* low-density amorphous InGaZnO4 (5.24 g/cm³), In atom (neighbours O at 2.09, 2.12, 2.13, 2.16 and 2.26 Å; nearest metal In at 3.16 Å; 4.21 Å from the defect) at an O vacancy (charge +1; the missing O was bonded to 2 Ga and 1 Zn; nearest metals Ga at 1.8 Å, Ga at 1.8 Å, Zn at 2.2 Å, Ga at 3.2 Å and In at 3.4 Å): r2SCAN (remark: a learned potential made the glass; this form is never the stable one in HSE06) s-projected atomic spin population (PAW sphere) 0.004 electrons, p-orbital spin population in the atom's PAW sphere 0.003 electrons, d-orbital spin population in the atom's PAW sphere 0.001 electrons